Simulation summary

Within DFT (r2SCAN), Ti4VGa3 (I4/mcm) is found to have an elastic constant (C11) of 254 GPa, an elastic constant (C12) of 79.0 GPa, an elastic constant (C13) of 63.1 GPa, an elastic constant (C33) of 227 GPa, an elastic constant (C44) of 61.2 GPa and an elastic constant (C66) of 106 GPa. Within DFT (r2SCAN), LaNiRhGa (R3m) is found to have a volume of 19.2 Å³ per atom. Y4N2Te2Se (C2/m) was studied in DFT (r2SCAN), where its volume equals 24.3 Å³ per atom. Within DFT (r2SCAN), Fe4Ni15Sn (P4/mmm) is found to have a plasma frequency of 4.67 eV, a rms Fermi velocity of 4.16 ×10⁵ m/s, a resistivity times mean free path of 13.3 ×10⁻¹⁶ Ω m², a lowest plasma frequency of 3.96 eV, a highest plasma frequency of 4.98 eV and a resistivity times mean free path along best axis of 11.4 ×10⁻¹⁶ Ω m². La4Te3S4 (C2/m) was studied in r²SCAN + spin-orbit coupling, where its r2SCAN gap with the coupling equals 1.93 eV. Within r²SCAN+rVV10, NdH2Br (R-3m) (remark: 4f levels left out) is found to have an energy above hull of 0.0 meV/atom and a density of 5.41 g/cm³. Sr3WN4 (C2/c) was studied in DFT (r2SCAN), where its hole mass (at 14° from a) equals 8.3 m_e, its hole mass (along b) equals 19 m_e and its hole mass (at 14° from the normal to the ab plane) equals 20 m_e. Hf4Ru5In (P4/mmm) was studied in DFT (r2SCAN), where its formation energy equals -0.74 eV per atom. Ag5In (C2/m) was studied in DFT (r2SCAN), where its states at the Fermi level per eV per atom of its element (Ag 4d) equals 0.044, its states at the Fermi level per eV per atom of its element (In 5s) equals 0.11 and its states at the Fermi level per eV per atom of its element (In 5p) equals 0.54. kukharenkoite Ba2Ce(CO3)3F was studied in r²SCAN+U, where its bulk modulus equals 72 GPa. Cd3AsI2Br (Pm) was studied in r²SCAN+rVV10, where its mean electron effective mass equals 0.18 electron masses. Within DFT (r2SCAN), SrY12Co6 (Im-3) is found to have a highest NQR line (Co) of 6.97 MHz.